Computed values

Task: estimate the r²SCAN+rVV10 result for Ag7Tl (space group Fm-3m, no. 225).
Answer: volume 17.8 Å³ per atom

Task: estimate the DFT-PBEsol result for In4NP2As (space group Pm) (remark: doubtful: the result may have an error that comes from the set-up or the analysis).
Answer: mean distance from the In site to its first shell of neighbours 2.432 Å

Q: What does DFT-r2SCAN give for Ni3Rh3Al2 (space group Pmmm)?
A: The net magnetic moment is 0.34 μB per atom.

Q: What does DFT-PBEsol give for LaRhP (space group P6_3/mmc, no. 194)?
A: The elastic constant C33 is 155.7 GPa, the elastic constant C44 is 37.65 GPa, the Poisson's ratio (Hill average) is 0.354, the longitudinal speed of sound in a polycrystal is 4.887 km/s, the transverse speed of sound in a polycrystal is 2.323 km/s and the elastic Debye temperature is 286.7 K.